Calculated properties

Formula  Symmetry  Case  Method  Remark  Result
trigonal tantalum carbide Ta2C  No. 164  Cu diffusion by exchange with a vacancy, replacing tantalum, with a tantalum-site vacancy as its partner  PBEsol on r²SCAN geometries  not checked against measurements  vacancy–solute binding energy, positive for attraction 0.90 eV
substitutional Cl at the O site in low-density amorphous InGaZnO4 (ρ = 4.75 g/cm³)  -  oxygen site, original nearest neighbors: Ga 1.83 Å, Zn 2.00 Å, In 2.06 Å  HSE06  a learned potential made the glass; not checked against measurements; one site in one model; the ion has left its site, so it's more like an interstitial near a neutral vacancy  (+1/−1) level's depth below the conduction band minimum -0.23 eV
transition state 1 of the aqueous Si(NH2)2(OH)-NHSiH3 + HCl reaction (Si-N cleavage, silicon nitride cluster model)  -  3 further explicit waters, etchant at 1 mol/L, its parts already together, associative path; at this point: Si-O forms and 3 H transfers  B3LYP-D4/C-PCM  -  length of the Si–N bond to the leaving group 1.732 Å; absolute value of the imaginary frequency 424 1/cm; bond-forming Si–O distance 1.830 Å; attack angle relative to the bond to the leaving group 91 degrees
bare TiN(100) versus amorphous SiO2 with 4.1 OH per nm²  -  initial uptake of MoOCl4 after the inhibitor acetylacetone (enol) (100 Pa; a full layer wherever it stays), precursor partial pressure 10 Pa  transition-state theory on rev-vdW-DF2//r²SCAN+rVV10 (no better than guessing on published processes)  this method missed its lab check on sticking probabilities; first steps on ideal surfaces, not a film's selectivity; one patch of a glass that a learned potential made; the slab has a lower form; this approach missed its lab check on selectivity; uptake on TiN(100) may be too high  log10(rate on TiN(100) / rate on SiO2) at 250 °C 2.3
pair of neutral Ge and Ba atoms in vacuum  -  lowest electronic state found, relative to the separated-atom limit  scalar-relativistic ωB97M-V  not checked against measurements  interatomic potential energy U(r) at r = 0.7 Å 849.1 eV; interatomic potential energy U(r) at r = 0.8 Å 513.2 eV; interatomic potential energy U(r) at r = 0.9 Å 317.5 eV; interatomic potential energy U(r) at r = 1 Å 204.8 eV; interatomic potential energy U(r) at r = 1.1 Å 136.6 eV; interatomic potential energy U(r) at r = 1.2 Å 92.80 eV
AlN(0001), with NH2 on three in four of the top Al atoms and NH3 on the rest, after replacing 9.0 NH2 per nm² by F  -  removal of one surface atom as AlF3(g), 1.00 nm² cell  HSE06//r²SCAN+rVV10  not checked against measurements; an upper bound; the polar slab has an unscreened field  energy of removal at the most favourable site found, using surface ligands where any are needed 7.01 eV
gas-phase dissociative electron attachment e⁻ + Ta(NtBu)H2 → TaH2⁻ + NtBu  -  -  B2GP-PLYP-D3(BJ)//ωB97X-D3(BJ)  not checked against measurements; a ground state's spin is unsure; spin-contaminated  thermochemical onset at 0 K 5.94 eV
hexagonal Mo5Ge3C  No. 193  DFT-r2SCAN optimised crystal structure  r²SCAN with spin–orbit coupling + Boltzmann transport with a constant mean free path  the same calculation in r2SCAN missed its lab check; so anisotropic that a polycrystal's value can lie far from the mean  normal Hall coefficient at 295 K (low field along a, negative for n-type conduction) 1.20 ×10⁻¹⁰ m³/C; ordinary part of the weak-field Hall coefficient at 295 K for H//c (RH < 0 if electron-like) -8.16 ×10⁻¹⁰ m³/C; directional mean of the ordinary Hall coefficient for ωcτ ≪ 1 at 295 K (RH < 0 for electrons) -1.92 ×10⁻¹⁰ m³/C
CuAu-I ordered InGaAs2  No. 115  Al_i, chemically ordered alloy, most stable configuration on the diffusion path  HSE06  not checked against measurements  V_rel (q = +3, EF = VBM) 28.0 Å³; V_rel (q = +3, EF = CBM) 77.9 Å³
the reaction Ru(acac)2(CO)2* → Ru(acac)(CO)2* + acac* on Ru/Si-terminated CsCl-type RuSi(110)  -  acac: acetylacetonate  harmonic transition-state theory on optB88-vdW//rev-vdW-DF2  the same calculation in rev-vdW-DF2 missed its lab check on barriers; DFT didn't follow the whole path  base-10 logarithm of the forward reaction rate constant in s⁻¹ at 200 °C 4.7; base-10 logarithm of the forward reaction rate constant in s⁻¹ at 300 °C 6.1; base-10 logarithm of the forward reaction rate constant in s⁻¹ at 400 °C 7.1; common logarithm of the rate constant of the back reaction in s⁻¹ per site, at 300 °C and unit coverages -7.4; log10 γ at 300 °C, γ = reaction probability per gas-surface collision -5.6
MoI4 adsorbed on the Si-terminated Mo5Si3(110) surface  -  -  detailed balance with unit sticking on rev-vdW-DF2  this method missed its lab check on binding energies; some starts fell apart, so it may be short-lived  log10 of the thermal desorption rate constant k_des in s⁻¹ at 200 °C -19.8; log10 of the thermal desorption rate constant k_des in s⁻¹ at 300 °C -13.1; log10 of the thermal desorption rate constant k_des in s⁻¹ at 400 °C -8.5
CoSi  P213  randomly placed interstitial C atoms, 6.2 per 100 lattice sites, atoms at rest, averaged over directions  PBEsol + Kubo-Greenwood  not checked against measurements; unreliable and perhaps mostly an artifact, as the method gives even the perfect crystal a sizable resistivity; the host has few or slow carriers, so it may be off severalfold; the interstitials may not be on their most stable site; another site could change it twofold or more; a cell changed shape, which a film might not allow; not fully relaxed  residual resistivity ρ0 368 uOhm cm; concentration-normalised residual resistivity of the defects 59 μΩ cm per % of sites
Si44N62H26 model of a-SiN:H with 20% hydrogen content  -  one H2 molecule, diffusion bottleneck in a single cell, Si10N10 ring, centred 1.68 Å from the closest atom of the pristine glass, closest contact H···H at 1.94 Å  PBE0-D3(BJ) on r²SCAN+rVV10 geometries  not checked against measurements; the glass is a bond-switching model  permeation energy barrier ΔE_perm (top of the easiest pathway through the glass, with the free gas as zero) 0.34 eV; diffusion energy barrier ΔE_diff (top of the easiest pathway through the glass, with the lowest-energy site as zero) 0.53 eV
Al(CH3)3 adsorbed on the bare W(110) surface  -  undissociated, 0.88 molecules/nm²  r²SCAN+rVV10  at best metastable, as a reacted form is lower in r2SCAN+rVV10  shortest Al(adsorbate)-W(surface) bond length 2.69 Å; shortest C(adsorbate)-W(surface) bond length 2.56 Å; shortest H(adsorbate)-W(surface) bond length 2.18 Å; largest Δd(Al-C) on adsorption 0.058 Å; largest Δd(C-H) on adsorption 0.031 Å
Ir(111), with a quarter layer of O in fcc hollows (2×2)  -  Cl atom (bonded to Al, and to Ir of the surface) of intact adsorbed AlMe2Cl, coverage 0.98 per nm²  r²SCAN ΔSCF on r²SCAN+rVV10 geometries  its lab check passed, but had no case like this; at best metastable, as a reacted form is lower  Cl 2p3/2 core-level binding energy (CLBE, Fermi-level reference, aligned to one measured peak) 198.17 eV
a shorted capacitor of polar (Pca21) ZrO2 (001) between SrO-ended SrVO3(001) electrodes  -  8 cation planes thick, cubic perovskite SrVO3 strained to fit the film, abrupt single-domain model, polarization counted from cubic fluorite  r²SCAN+rVV10  this method missed its lab check; the electrode is strained by up to 6.3%; sensitive to spin; includes any change in the interface's bonding  change in the interfacial barrier EC − EF on ferroelectric switching (P away from minus toward the electrode) -0.21 eV; ΔφBn on switching P from pointing toward the electrode to pointing away from it, scaled to the thick-film limit -0.19 eV; effective screening length λ_eff -0.015 Å